First-principles data

[r2SCAN] Hf3NbC4 (R-3m, no. 166): resistivity times mean free path along worst axis = 20.0 ×10⁻¹⁶ Ω m²